Calculated properties

We ran r²SCAN on the Cl_C defect in 4H-silicon carbide (hexagonal C site, spin moment 1 μB in charge state 0 and 0 μB in charge state -1) (remark: the carrier changes its orbital on the way; such barriers missed their lab check, and real ones can be far lower) and found that its classical capture barrier from the configuration-coordinate curves (electron capture at charge 0) is 0.04 eV, its Marcus capture barrier (electron capture at charge 0) is 0.04 eV and its Marcus capture barrier (hole capture at charge -1) is 2.06 eV.
We ran r²SCAN-D4//ωB97X-D3(BJ) on the homogeneous gas-phase silylation step AlH(CH3)2 + SiHCl3 → AlH(SiCl3)(CH3) + CH4 (remark: not checked against measurements) and found that its activation enthalpy at 298 K (from separated reactants, singlet path) is 93.0 kJ/mol.
When the gas-phase dissociative electron attachment e⁻ + BCpCl2 → BCpCl⁻ + Cl is calculated with CCSD(T)//ωB97X-D3(BJ) (remark: not checked against measurements), the thermochemical threshold energy at 0 K is 3.33 eV.
We ran rev-vdW-DF2//r²SCAN+rVV10 on the reaction Ru(tmm)(CO)3 → Ru(tmm)(CO)2* + CO* (Ru(tmm)(CO)3 = tricarbonyl(trimethylenemethane)ruthenium) at a full inhibitor layer of butanal (bound by butanal → C4H7O* + ½ H2; 3.8 per nm²) on clean Ru(0001) (supercell area of 1.57 nm²) (remark: not checked against measurements; the inhibitors move aside, over an unknown barrier) and found that its reaction energy (from the separated reactants to the adsorbed products) is -0.37 eV.
We ran PBEsol ΔSCF on r²SCAN geometries on the Ca_Sn defect in tetragonal rutile tin dioxide (charge -2, atom: Sn with 6 O at 1.99 to 2.09 Å, 3.2 Å from the defect) (remark: such values missed their lab check, which had only other elements) and found that its core-level Sn 3d binding-energy shift (relative to the perfect crystal) is -0.97 eV.
When a Hf atom (bonded to 7 O at 1.99 to 2.45 Å; 0.6 Å into the amorphous HfO2 from the interface) in a stack of amorphous HfO2 on amorphous SiO2 (model 2) is calculated with HSE (remark: one small model of the interface), the intrinsic-atomic-orbital (IAO) charge of Hf (ground state) is 1.60 e.
We ran HSE06 on r²SCAN geometries on an O atom (bonded to 2 Ga and 1 Zn at 1.83 to 1.93 Å) in amorphous indium gallium zinc oxide with an atomic ratio of In:Ga:Zn = 1:3:2 (undefected host, quenched structure no. 2) (remark: such values missed their lab check; a learned potential made the glass) and found that its quadrupole coupling C_Q of ¹⁷O is 5.33 MHz.
We ran r²SCAN on an O atom (bonded to 3 In; 3.91 Å from the defect) at an O vacancy holding two H (charge 0; as two H on metals; the missing O was bonded to 2 In and 1 Ga; nearest metals Ga at 1.9 Å, In at 2.1 Å, In at 2.2 Å, Ga at 3.6 Å and In at 3.7 Å) in a-In-Ga-O (cation ratio In:Ga = 1:1) (remark: such values missed their lab check; a learned potential made the glass) and found that its quadrupole coupling C_Q of ¹⁷O is 5.93 MHz and its field-gradient asymmetry η is 0.66.
We ran r²SCAN+rVV10 + spin-orbit coupling on Cu on Hf's site in free-standing monolayer 1T-HfS2 (remark: such values missed their lab check) and found that its transition level above valence band (-1/-2) is 1.20 eV, its transition level below conduction band (-1/-2) is 0.36 eV and its transition level relative to the vacuum level (-1/-2) is -5.44 eV.
We ran r²SCAN+rVV10 on rev-vdW-DF2 geometries on an ordered monolayer of the silanetriol C12H12O3Si (O-H* + R-Si(OH)3 → O-Si(OH)2R* + H2O, R = biphenyl-4-yl) on SiO2(0001) (α-quartz, 9.7 geminal SiOH/nm²) (3.25 molecules per square nanometre, with 2 in the computational cell) (remark: this kind of calculation missed its lab check; such changes were mostly too negative; the silanes aren't cross-linked) and found that its change in work function on coating (the step in the vacuum level, with no band bending) is -1.04 eV.
When the Zn_Al defect in Al7BN8 in Cm (ordered alloy, 4b site with 4 N nearest neighbors at an average distance of 1.90 Å, under the growth conditions most favorable for the defect, Δμ_Zn = 0 eV and Δμ_Al = -2.23 eV relative to the elemental phases) is calculated with r²SCAN with HSE06 band edges (remark: the host itself is unstable; the chemical potentials are unsure; an unsure finite-size correction; not checked against measurements), the formation energy with Fermi level at valence band top (charge -3) is 13.91 eV.
When the B_i defect in monoclinic hafnium oxide (total spin moment of 0 μB in the +3 charge state and 1 μB in the +2 charge state, with a metastable structure in the +2 charge state) is calculated with HISS (remark: one charge is never the lowest (negative U); the host also self-traps holes; such values missed their lab check), the emission width at 0 K (hole capture at charge +2) is 0.55 eV.